First-principles data

formula & space group & case & functional & remark & result \\
\hline
MgHg2CdTe4 & I-42m, no. 121 & N_Te & r2SCAN+rVV10 with HSE06 band edges & further charges may be stable & (+/−) defect level above the top of the valence band 0.03 eV; (+/−) defect level below the bottom of the conduction band 1.08 eV \\
cation-ordered rock-salt lithium orthoniobate & - & Ti_Nb & r2SCAN with HSE06 band edges & further charges may be stable & (2+/+) defect level above the top of the valence band 0.85 eV; (2+/+) defect level below the bottom of the conduction band 4.66 eV; (+/−) defect level above the top of the valence band 1.20 eV; (+/−) defect level below the bottom of the conduction band 4.31 eV \\
monoclinic ZrO2 & P21/c & La on Zr's site next to interstitial F & r²SCAN & La_Zr–F_i(+1) can rearrange into a lower defect; the host may rearrange around La_Zr–F_i(+1); a lower state of La_Zr–F_i(+1) may be missing; the host may rearrange around La_Zr–F_i(0) & (+/0) defect level above the top of the valence band -0.08 eV \\
ordered Ga0.25Al0.75N & Pm, no. 6 & Si_Al, Wyckoff site 1b, x = 1.0, y = 0.5, z = 0.5 & DD-RSH-CAM & - & (+/0) defect level above the top of the valence band 5.64 eV; (+/0) defect level below the bottom of the conduction band 0.05 eV \\
orthorhombic perovskite calcium zirconate & - & Zr_Ca & HSE06 & further charges may be stable & (2+/+) defect level above the top of the valence band 5.24 eV; (2+/+) defect level below the bottom of the conduction band 0.43 eV; (+/0) defect level above the top of the valence band 5.33 eV; (+/0) defect level below the bottom of the conduction band 0.33 eV \\
Rb2Cd(SeO3)2 & R-3m, no. 166 & V_Cd & HSE06 & - & (0/−) defect level above the top of the valence band 1.06 eV; (0/−) defect level below the bottom of the conduction band 4.39 eV; (−/2−) defect level above the top of the valence band 1.21 eV; (−/2−) defect level below the bottom of the conduction band 4.24 eV \\
Ag2ZnSnS4 & I-42m & Ag vacancy & r2SCAN with HSE06 band edges & - & (+/0) defect level above the top of the valence band 0.00 eV; (+/0) defect level below the bottom of the conduction band 1.34 eV; (0/−) defect level above the top of the valence band 0.10 eV; (0/−) defect level below the bottom of the conduction band 1.24 eV \\
perovskite calcium zirconium sulfide & Pnma, no. 62 & Li_Ca & DD-RSH-CAM & - & (+/−) defect level above the top of the valence band 0.70 eV; (+/−) defect level below the bottom of the conduction band 1.52 eV \\